Computed values

Q: What does PBEsol, on the structure from r2SCAN+D4, of the electrons alone give for orthorhombic scandium oxyiodide in Pmmn?
A: The n (PBEsol) is 2.218 and the PBEsol birefringence is 0.402.

Task: estimate the PBEsol, on the structure from r2SCAN+D4, of the electrons alone result for rhombohedral As2Te2Se in R-3m.
Answer: n (PBEsol) 6.094 and PBEsol birefringence 2.190

Q: What does PBEsol, on the structure from r2SCAN, of the electrons alone give for tetragonal LiCuI2 in I-42d?
A: The n (PBEsol) is 2.121 and the PBEsol birefringence is 0.036.

Q: What does PBEsol, on the structure from r2SCAN+rVV10, of the electrons alone give for rhombohedral LiSbTe2 in R-3m?
A: The n (PBEsol) is 4.446 and the PBEsol birefringence is 1.029.

Q: What does PBEsol, on the structure from HSE06, of the electrons alone, at long wavelengths give for rhombohedral YAgO2 in R-3m?
A: The n (PBEsol) is 2.256 and the PBEsol birefringence is 0.061.

Q: What does PBEsol, on the structure from HSE06, of the electrons alone, at long wavelengths give for orthorhombic NaLi2Cu3Te3 in Imm2?
A: The n (PBEsol) is 3.366 and the PBEsol birefringence is 0.018.

Task: estimate the PBEsol, on the structure from r2SCAN, of the electrons alone, at long wavelengths result for monoclinic CsPb2S2F in Cm.
Answer: n (PBEsol) 2.914 and PBEsol birefringence 1.223

Q: What does PBEsol, on the structure from r2SCAN, of the electrons alone give for trigonal ZrV2O6Br2 in P-3m1?
A: The n (PBEsol) is 2.140 and the PBEsol birefringence is 0.050.